Calculated properties

Q: What does DFT (PBEsol) give for Na2BaMgP2O8 (space group P-3m1)?
A: The formation energy is -2.67 eV per atom.

Task: estimate the DFT (PBEsol) result for rhombohedral GaAlAsSb (space group No. 160).
Answer: formation energy -0.23 eV per atom

Task: estimate the DFT (PBE) result for rhombohedral AuCrO₂ (space group No. 166).
Answer: formation energy -1.26 eV per atom

Q: What does PW91 give for tetragonal SrPbTi₂O₆ (space group No. 99) (remark: doubtful: it includes the strain energy of another functional's geometry)?
A: The formation energy is -2.74 eV per atom.